Within r²SCAN, Ta3ZrGe2 (#107) is found to have a ρ × λ parallel to the c axis of 43.51 10⁻¹⁶ Ω m².
WTaGe (#129) was studied in r²SCAN, where its ρ × λ parallel to the c axis equals 21.86 10⁻¹⁶ Ω m².
Mg2Pt2La (#123) was studied in r²SCAN, where its ρ × λ parallel to the c axis equals 18.86 10⁻¹⁶ Ω m².
PtCaSi (#129) was studied in GGA-PBEsol, where its ρ × λ parallel to the c axis equals 37.62 10⁻¹⁶ Ω m².
Ag2SiSn (P4/mmm) was studied in r²SCAN, where its ρ × λ parallel to the c axis equals 11.81 10⁻¹⁶ Ω m².
Pd2Ti3 (#139) was studied in r²SCAN, where its ρ × λ parallel to the c axis equals 19.44 10⁻¹⁶ Ω m².
Ga2PtPdCa (#119) (at the lattice parameters of CaPdCuGa2) was studied in r²SCAN, where its ρ × λ parallel to the c axis equals 14.05 10⁻¹⁶ Ω m².
Within r²SCAN, Pd2CaPSb (#107) is found to have a ρ × λ parallel to the c axis of 11.93 10⁻¹⁶ Ω m².
In4ZnPd (#123) was studied in GGA-PBEsol, where its ρ × λ parallel to the c axis equals 11.25 10⁻¹⁶ Ω m².
Cu4Rh (#139) was studied in r²SCAN, where its ρ × λ parallel to the c axis equals 10.95 10⁻¹⁶ Ω m².
Within r²SCAN, TiZrSi (#129) is found to have a ρ × λ parallel to the c axis of 23.57 10⁻¹⁶ Ω m² and an energy relative to the P-62m phase of 26.44 meV per atom.
Within GGA-PBEsol, IrTi2Si3 (#123) (at the lattice parameters of Ru2IrSi3) is found to have a ρ × λ parallel to the c axis of 14.27 10⁻¹⁶ Ω m².
Within GGA-PBEsol, In3S (#166) is found to have a ρ × λ parallel to the c axis of 12.64 10⁻¹⁶ Ω m².
GaAgZn2 (#123) was studied in r2SCAN+rVV10, where its ρ × λ parallel to the c axis equals 8.997 10⁻¹⁶ Ω m².
Within GGA-PBEsol, Rh3TiZr2 (#123) is found to have a ρ × λ parallel to the c axis of 20.95 10⁻¹⁶ Ω m².
AgSr2Ba2 (#123) (at the lattice parameters of Ba2Sr2Cu) was studied in r²SCAN, where its ρ × λ parallel to the c axis equals 28.76 10⁻¹⁶ Ω m².
hexagonal HfB2 was studied in r²SCAN, where its ρ × λ parallel to the c axis equals 23.19 10⁻¹⁶ Ω m².
TiAg (#187) was studied in GGA-PBEsol, where its ρ × λ parallel to the c axis equals 37.97 10⁻¹⁶ Ω m².
InHfY2N (#123) was studied in r²SCAN, where its ρ × λ parallel to the c axis equals 17.21 10⁻¹⁶ Ω m².
hcp Sn (#194) was studied in r²SCAN, where its ρ × λ parallel to the c axis equals 6.631 10⁻¹⁶ Ω m².
Within r²SCAN, Ga2PdRhTi2 (#187) is found to have a ρ × λ parallel to the c axis of 8.439 10⁻¹⁶ Ω m².
Within GGA-PBEsol, PtRh2 (P-3m1) (on the lattice of PtPd2) is found to have a ρ × λ parallel to the c axis of 4.277 10⁻¹⁶ Ω m².
Within GGA-PBEsol, CaPtSi3 (I4mm) is found to have a ρ × λ parallel to the c axis of 19.11 10⁻¹⁶ Ω m².
Within r²SCAN, TiMoAu (P4/nmm) is found to have a ρ × λ parallel to the c axis of 16.65 10⁻¹⁶ Ω m².